Computed values

Na2MgSi5O12 (P2/c), Mg on Si's site, site 2f at 0.5 0.85 0.25, in the growth that favours it most by r²SCAN with HSE06 band edges (remark: further charges may be stable) -> formation energy at the VBM for charge state -1 3.93 eV, formation energy at the VBM for charge state -2 6.40 eV
tetragonal Nb5MoSn2(001) surface (P-4m2), terminated by half a plane of Mo over Nb2Sn by r²SCAN -> Δz of surface Mo (positive away from the slab center) -0.30 Å
hexagonal MoSeS (P63mc) by r²SCAN+rVV10 -> monolayer strain on release from the crystal 0.0 %, interlayer d-spacing of the bulk 6.37 Å, shortest interatomic distance between layers 3.66 Å
monoclinic HfO2 (P21/c), indium–lutetium defect pair (InHf–LuHf) by r²SCAN -> metastable (-/2-) defect level above the top of the valence band 0.25 eV
triclinic GeAt4O12 (P-1), astatine interstitial (At(i)), in equilibrium with the host's decomposition products by r²SCAN with HSE06 band edges -> formation energy at the VBM for charge state +5 -6.24 eV, formation energy at the VBM for charge state +4 -5.08 eV, formation energy at the VBM for charge state +2 -1.21 eV, formation energy at the VBM for charge state +1 0.63 eV
MgTeSe (Se content 62.2%) (F-43m), substitutionally disordered alloy by r²SCAN+rVV10 -> alloy mixing energy E_mix 15.1 meV/atom, regular-solution coefficient of the mixing energy 0.128 eV per shared site, density ρ 3.53 g/cm³, excess volume relative to Vegard's law -0.3 %
Ca2Al2O5 (Ima2), (110) surface, ending in half a plane of Al over CaO, from the bulk band edges by HSE -> ionization energy 4.82 eV
Bi2IrO6 (Pc), (100) surface, ending in half a plane of O over O, Ir, O, O and Bi by r²SCAN -> WF 6.62 eV